Calculated properties

## a-In–Ga–Zn–O with cation ratio In:Ga:Zn = 4:1:1, Ga atom (neighbours O at 1.90, 1.96, 1.98, 2.05, 2.09 and 2.11 Å; nearest metal In at 3.01 Å), pristine, quenched model 3
r2SCAN ΔSCF results
remark: not checked against measurements; a learned potential made the glass
XPS chemical shift ΔEb of the Ga 2p level relative to its mean in the defect-free film: -0.10 eV

## Al(N(CH₃)₂)3 adsorbed on Al/Co-terminated CoAl(110)
detailed balance with unit sticking on optB88-vdW//rev-vdW-DF2 results
remark: the same calculation in rev-vdW-DF2 missed its lab check on binding energies
desorption rate constant at 200 °C, log10(k/s⁻¹): -8.9
desorption rate constant at 300 °C, log10(k/s⁻¹): -4.0
desorption rate constant at 400 °C, log10(k/s⁻¹): -0.7

## Me2AlCl on H-terminated Si(111) (one H per top-layer Si atom), intact molecule, surface coverage 0.87 nm^-2
HSE06-D3//r2SCAN+rVV10 results
remark: not checked against measurements; counts from the monomer, though the vapour can be largely dimers
ΔE_ads (negative means binding): -0.61 eV

## isolated neutral W–Pb diatomic system, lowest state found, E(AB) − E(A) − E(B)
scalar-relativistic ωB97M-V results
remark: not checked against measurements
pair interaction energy at an interatomic distance of 1 Å: 349.2 eV
pair interaction energy at an interatomic distance of 1.1 Å: 224.0 eV

## W (space group Im-3m), Si on W's site at the 1/2⟨111⟩ edge dislocation, Burgers vector 1/2⟨111⟩, line along ⟨112⟩, glide plane (110), one defect per 7.7 Å of line
GGA-PBEsol results
bulk value of the shortest Si bond length: 2.73 Å
Löwdin atomic charge on Si (bulk): -0.28 e

## the aqueous equilibrium [Zn(NH3)2(H2O)4]²⁺ + NH3 ⇌ [Zn(NH3)3(H2O)3]²⁺ + H2O
LC-ωPBE-D3(BJ)/SMD//B3LYP-D4 with no outer waters results
remark: the same calculation in ωB97M-V/SMD missed its lab check; the method's mean absolute error on like measurements is 8.8 log units
binding constant expressed as log10 K at 25 °C: 5.1

## w-GaN:(Be,O) with Be substituting 2.08% of cations and O substituting 2.08% of anions, fully relaxed, single Ga₄₇BeN₄₇O SQS
LDA results
remark: not checked against measurements
piezoelectrically stiffened longitudinal sound velocity along the c axis: 8.15 km s⁻¹

## reaction SiC* → C* + Si* on Si-terminated TaSi2(10-12)
r2SCAN+rVV10//rev-vdW-DF2 results
remark: not checked against measurements; the surface itself rearranges
ΔrE for separately adsorbed species: 1.06 eV